Calculated properties

formula & theory & Nb-C distance in the transition state (breaking bond) [Å] & magnitude of the transition state's imaginary frequency (rigid slab) [cm-1] & net Bader charge on the adsorbate in the transition state [e] & zero-point correction to the forward barrier [eV] \\
\hline
the reaction Nb(CH3)2Cl* → Nb(CH3)Cl* + CH3* on Si-terminated NbSi2(10-12) & rev-vdW-DF2 & 3.30 & 90 & -0.18 & -0.02 \\